Computed values

r²SCAN on HSE06 geometries predicts that the F_i–Sc_Si center in 4H-SiC (4H polytype, charge -1, spin 1/2, on the quasi-cubic site of Si, about C1 symmetry, nucleus: F with 3 Si at 1.88 to 2.14 Å and 1 Sc at 2.11 Å, part of the defect, 2.21 Å from the atom with the most spin) (remark: this charge is never the stable one) has a site spin magnetisation (Voronoi-cell integration) of 0.022 electrons. DD-PBE0 on HSE06 geometries gives interstitial Ir in monoclinic HfO2 (space group P21/c) (charge +2, spin 1/2, about Ci symmetry, nucleus: Hf with 7 O at 2.04 to 2.23 Å, 7.03 Å from the atom with the most spin, mean of 2 alike) a site spin magnetisation (Voronoi-cell integration) of 0.000 electrons.